Computed values

formula, system, method, remark, quadrupole coupling eQVzz/h of ⁷⁵As [MHz], net spin on the atom (in its Voronoi cell) [electrons]
gallium(III) arsenide, "Se_As-V_Ga, charge 0, spin 1, about Cs symmetry, nucleus: As with 4 Ga at 2.45 to 2.48 Å, 4.09 Å from the atom with the most spin, mean of 2 alike", DD-PBE0 on HSE06 geometries, the ground state is unsure, 13.6, 0.043